With r2SCAN+rVV10, we obtain for SnMoS4 (Cm, monoclinic) (constrained to the SnMoSe4 lattice) a N(E) within ~0.2 eV of EF of 0.296 states/eV per atom.
Calculations on ZrTiZn4 (F-43m) (+1.5% biaxial strain in the (001) plane) with PBEsol yield a N(E) within ~0.2 eV of EF of 0.717 states/eV per atom, a spin polarization near EF of -27.05 %, a largest local magnetic moment (spin contribution) of 1.115 Bohr magnetons, a strain-induced change in total energy of 4.626 meV per atom and an average in-plane stress (tensile positive) of 3.158 GPa.
With HSE06, we obtain for La2AuGe (Fm-3m, cubic) a N(E) within ~0.2 eV of EF of 0.965 states/eV per atom, a ⟨vF⟩ of 2.750 10⁵ m/s, a modulus of rigidity (Hill average) of 19.11 GPa, a Hill-averaged Young's modulus of 52.22 GPa, an elastic tensor component C11 of 94.50 GPa and an elastic tensor component C12 of 50.29 GPa.
With PBEsol, we obtain for Mn3CdN (Pm-3m, cubic) (constrained to the Mn3ZnN lattice) a N(E) within ~0.2 eV of EF of 0.824 states/eV per atom, a spin polarization near EF of -14.86 % and a largest local magnetic moment (spin contribution) of 1.167 Bohr magnetons.
Calculations on HfNi5 (Cmmm, orthorhombic) ((100) in-plane biaxial strain of +1.5%) with HISS yield a N(E) within ~0.2 eV of EF of 0.338 states/eV per atom, a strain-induced change in total energy of 4.372 meV per atom and an average in-plane stress (tensile positive) of 3.776 GPa.
Calculations on CsKHgF6 (P3m1, trigonal) with PBEsol (remark: doubtful: the average over energy may be far from the value at the Fermi level itself, and can even change the other way) yield a N(E) within ~0.2 eV of EF of 0.984 states/eV per atom.
Calculations on Al4P3Bi (R3m, rhombohedral) with PBEsol yield a N(E) within ~0.2 eV of EF of 0.125 states/eV per atom, a modulus of rigidity (Hill average) of 29.37 GPa, a Hill-averaged Young's modulus of 77.35 GPa, an elastic tensor component C11 of 110.6 GPa, an elastic tensor component C12 of 50.30 GPa and an elastic tensor component C13 of 44.28 GPa.
With HSE06, we obtain for ZrOsSn (P-62m, hexagonal) a N(E) within ~0.2 eV of EF of 0.273 states/eV per atom.
With r2SCAN, we obtain for HfNb2WP4 (Pmm2, orthorhombic) a N(E) within ~0.2 eV of EF of 0.323 states/eV per atom.
With rev-vdW-DF2, we obtain for Hf2Si3C5 (I-4m2, tetragonal) a N(E) within ~0.2 eV of EF of 0.084 states/eV per atom.
With HSE03, we obtain for Y3Au2Si (P4/mmm, tetragonal) a N(E) within ~0.2 eV of EF of 0.524 states/eV per atom.
With HISS+SOC, we obtain for Hf4AgZnN2 (P-6m2, hexagonal) (remark: doubtful: the k-mesh, or the interpolation on it, may be too coarse) a N(E) within ~0.2 eV of EF of 0.281 states/eV per atom.
With r2SCAN, we obtain for Ti2Ir (I4/mcm, tetragonal) (constrained to the Zr2Ir lattice) a N(E) within ~0.2 eV of EF of 1.139 states/eV per atom.
Calculations on MnFeAl2 (P4/mmm) with r2SCAN (remark: doubtful: it relaxed to a cell whose proportions differ from the given one's by over 8%) yield a N(E) within ~0.2 eV of EF of 0.666 states/eV per atom, a ⟨vF⟩ of 3.680 10⁵ m/s, a spin polarization near EF of -54.42 %, an elastic tensor component C11 of -11.39 GPa, an elastic tensor component C12 of 226.0 GPa and an elastic tensor component C13 of 67.31 GPa.
Calculations on Ti3STe5 (P3m1) with rVV10 yield a N(E) within ~0.2 eV of EF of 0.533 states/eV per atom, a modulus of rigidity (Hill average) of 18.28 GPa, a Hill-averaged Young's modulus of 46.14 GPa, an elastic tensor component C11 of 81.99 GPa, an elastic tensor component C12 of 23.22 GPa and an elastic tensor component C13 of 16.75 GPa.
With WC, we obtain for In7Sn2 (P-31m, trigonal) ((11-20) in-plane biaxial strain of +1.6%) a N(E) within ~0.2 eV of EF of 0.457 states/eV per atom.